Q: What does PBEsol give for Sr3Ca3HfO8 (#12)?
A: The volume per atom is 16 Å³/atom.

Q: What does LDA give for BiSb3S2Se2Te2 (#6) (remark: doubtful: the gap is so narrow that the bands may be crossed or inverted)?
A: The calculated VBM–CBM gap is 0.0 eV.

Q: What does r2SCAN give for ZnNiO2 (Pmmm)?
A: The average electron effective mass is 0.26 mₑ.

Task: estimate the HSE06 result for Mg2ZrRu4Ge (#123).
Answer: elastic modulus C33 294.6 GPa, elastic modulus C44 89.22 GPa, Poisson's ratio (Hill) 0.297, polycrystalline P-wave velocity 5.846 km s⁻¹, transverse wave speed c_T in a polycrystalline solid 3.141 km s⁻¹ and Debye temperature (elastic) 425.4 K

Q: What does r²SCAN+D3(BJ) give for PtNb2S4Se2 (#12) (under biaxial strain of +1.2% in the (010) plane)?
A: The volume per atom is 21 Å³/atom.

Task: estimate the BLYP result for D019 MoIr3 (under biaxial strain of -1.5% in the (0001) plane) (remark: doubtful: the average over energy may be far from the value at the Fermi level itself, and can even change the other way).
Answer: DOS within ~0.2 eV of E_F 0.620 states/eV per atom

Task: estimate the PBEsol+DMFT result for Y3Ru2In (#123).
Answer: largest long-lived d-shell local moment in the paramagnetic state 0.045 Bohr magnetons, highest instantaneous on-site magnetic moment of the d electrons 1.458 Bohr magnetons and effective mass enhancement 1.077

Task: estimate the rVV10 result for CO2 (P42/mnm) (started as P41212).
Answer: energy relative to the P42/mnm phase 0.00 meV per atom

Task: estimate the HSE06 result for SiGe2 (#20).
Answer: calculated smallest direct gap 1.310 eV

Task: estimate the SevenNet-l3i5 (machine-learned potential) result for SrRuO3 (#194).
Answer: formation energy per atom -1.8 eV/atom

Task: estimate the HSE06 result for Y3Tl (#221).
Answer: volume per atom 29 Å³/atom

Q: What does HSE06 give for Ag7Al (Fmmm) (+4.5% shear strain between [010] and [100])?
A: The DOS within ~0.2 eV of E_F is 0.218 states/eV per atom, the E_strain is 4.956 meV per atom and the shearing stress (τ) is 1.944 GPa.

Task: estimate the PBEsol result for ordered HfSn0.5Ge0.5O4 (#44).
Answer: volume per atom 12 Å³/atom

Q: What does r2SCAN give for Ca3Zn3Hg (Imm2)?
A: The mass density is 4.892 g/cm3, the average nearest-neighbor distance is 2.856 Å, the lattice parameter along the a axis is 3.960 Å, the lattice parameter b is 4.484 Å, the unit cell dimension c is 19.76 Å and the ⟨d⟩ from the Hg site to its 3 NNs is 2.700 Å.

Q: What does PBEsol+SOC give for TiCo4Pt (#216)?
A: The magnetic moment per atom is 0.9 μ_B/atom.

Q: What does PBEsol+SOC give for U2N2Te (#139) ([100]–[001] shear strain: +3.6%)?
A: The DOS within ~0.2 eV of E_F is 1.557 states/eV per atom, the max. atomic spin moment m_s is 1.569 Bohr magnetons and the magnitude of the largest atomic orbital magnetic moment is 1.743 Bohr magnetons.